Computed values

* VNbO₄ (100) in Cmm2, slab thickness = 9.9 Å: PET-OMat-S (machine-learned potential) surface energy 1.21 J/m2
* YIr₄Ga₆ (001) in I4̄2m, slab thickness = 9.2 Å: r²SCAN+SOC (remark: doubtful: it includes the strain energy of another functional's geometry) surface energy 1.76 J/m2
* Sc₄FeBi (001) in C2/c, slab thickness = 7.7 Å: mBEEF (remark: doubtful: it includes the strain energy of another functional's geometry) surface energy 1.31 J/m2
* MgPbS₂ (100) in C2/m, slab thickness = 5.6 Å: r²SCAN surface energy 0.18 J/m2